| formula | symmetry | functional | result |
|---|---|---|---|
| Rb2NaInI6 | Fm-3m, cubic | r2SCAN+rVV10 | hole mass in the heaviest direction 1.25 mₑ; holes' distance to the next band at their edge 0.00 eV; electrons' least distance to the next band, among the states near their edge 2.95 eV; holes' least distance to the next band, among the states near their edge 0.00 eV; distance from the electrons' edge to the other spin's 0.00 eV; distance from the holes' edge to the other spin's 0.00 eV |
| PTeI | P3m1 | DFT-r2SCAN | hole mass in the heaviest direction 0.75 mₑ; holes' distance to the next band at their edge 0.92 eV; electrons' least distance to the next band, among the states near their edge 0.29 eV; holes' least distance to the next band, among the states near their edge 0.79 eV; mean hole mass within the layers in r2SCAN 0.39 mₑ |
| Sr2CoO3 | C2/m | DFT-r2SCAN | hole mass in the heaviest direction 22.59 mₑ; holes' distance to the next band at their edge 0.11 eV; electrons' least distance to the next band, among the states near their edge 0.64 eV; holes' least distance to the next band, among the states near their edge 0.01 eV |
| Mg3ZnO4 | Cmmm, orthorhombic | DFT-r2SCAN | hole mass in the heaviest direction 4.74 mₑ; holes' distance to the next band at their edge 0.02 eV; electrons' least distance to the next band, among the states near their edge 3.59 eV; holes' least distance to the next band, among the states near their edge 0.00 eV |
| MgNH | P4/nmm, tetragonal | DFT-r2SCAN | hole mass in the heaviest direction 2.94 mₑ; holes' distance to the next band at their edge 0.00 eV; electrons' least distance to the next band, among the states near their edge 1.72 eV; holes' least distance to the next band, among the states near their edge 0.00 eV; mean electron mass within the layers in r2SCAN 0.29 mₑ |
| Ca2MnAs2 | Cmc21 | DFT-r2SCAN | hole mass in the heaviest direction 3.81 mₑ; holes' distance to the next band at their edge 0.05 eV; electrons' least distance to the next band, among the states near their edge 0.27 eV; holes' least distance to the next band, among the states near their edge 0.01 eV |
| Na2CuP | Cmcm | DFT-r2SCAN | hole mass in the heaviest direction 1.49 mₑ; holes' distance to the next band at their edge 0.28 eV; complexity factor of the holes 1.3 |
| Ag4I3Cl | Pm-3m, cubic | r2SCAN+rVV10 | hole mass in the heaviest direction 0.45 mₑ; holes' distance to the next band at their edge 0.00 eV; electrons' least distance to the next band, among the states near their edge 0.69 eV; holes' least distance to the next band, among the states near their edge 0.00 eV; greatest mass of either carrier in any direction 0.45 mₑ; greater of the two carriers' density-of-states masses 1.39 mₑ |
| β-CsSnI3 | - | r2SCAN+rVV10 | hole mass in the heaviest direction 0.10 mₑ; holes' distance to the next band at their edge 1.51 eV; electrons' least distance to the next band, among the states near their edge 0.20 eV; holes' least distance to the next band, among the states near their edge 1.40 eV |
| dolomite-type MgSn(BO3)2 | - | DFT-r2SCAN | hole mass in the heaviest direction 12.06 mₑ; holes' distance to the next band at their edge 0.19 eV; least vertical distance from the electrons' band to the next, near its edge 2.70 eV; holes' least distance to the next band, among the states near their edge 0.00 eV |
| LiZn2BO4 | Pmn21, orthorhombic | DFT-r2SCAN | hole mass in the heaviest direction 4.13 mₑ; holes' distance to the next band at their edge 0.42 eV; electrons' least distance to the next band, among the states near their edge 3.18 eV; holes' least distance to the next band, among the states near their edge 0.28 eV |
| HgZnI4 | P21/m, monoclinic | DFT-r2SCAN | hole mass in the heaviest direction 1.78 mₑ; holes' distance to the next band at their edge 0.03 eV; electrons' least distance to the next band, among the states near their edge 0.55 eV; holes' least distance to the next band, among the states near their edge 0.01 eV; distance from the electrons' edge to the other spin's 0.00 eV; distance from the holes' edge to the other spin's 0.00 eV |